Computed values

With r²SCAN+rVV10, we obtain for Cu3In (P6_3/mmc, #194) a net moment of 0.0 μB per atom. With r2SCAN meta-GGA, we obtain for perovskite H3LiNi a net moment of 0.0 μB per atom. Calculations on Na2O4SnZn (I-4, #82) with r²SCAN+rVV10 yield a net moment of 0.0 μB per atom. Calculations on BiO8TlW2 (C2/c, #15) with r²SCAN+rVV10 yield a net moment of 0.0 μB per atom. Calculations on K3BaMn6Ga2As8 (P-3m1) with r2SCAN meta-GGA yield a net moment of 0.0 μB per atom. Calculations on O6Te2Zr (Pa-3, #205) with PBE0 yield a net moment of 0.0 μB per atom. With r²SCAN+U, we obtain for Ba3O6W (I4/m, #87) a net moment of 0.0 μB per atom. Calculations on Al2NNiZr3 (Fd-3m, #227) with GGA-PBEsol yield a net moment of 0.0 μB per atom. Calculations on LiAl7 (P4/mmm) with r2SCAN meta-GGA yield a net moment of 0.0 μB per atom. Calculations on N8Sc3Ti4 (R-3m, #166) with r2SCAN meta-GGA yield a net moment of 0.0 μB per atom. With r2SCAN meta-GGA, we obtain for Pt3Rb4S5 (Fmmm, #69) a net moment of 0.0 μB per atom. Calculations on ordered AgRh2Ir3Sb4Te3.5Se4.5 (P3, #143) with r²SCAN+rVV10 yield a net moment of 0.0 μB per atom. Calculations on BaBi2Mg2 (Pnma, #62) with HSE06+D3 yield a net moment of 0.0 μB per atom. Calculations on LaO6Ta2 (Pnma, #62) with r2SCAN meta-GGA yield a net moment of 0.0 μB per atom. With HSE06 hybrid DFT, we obtain for ordered SnSe0.5S0.5 (Pmc2_1, #26) a net moment of 0.0 μB per atom. With r2SCAN meta-GGA, we obtain for ordered Hg0.5Cd0.5I2 (P-1, #2) a net moment of 0.0 μB per atom.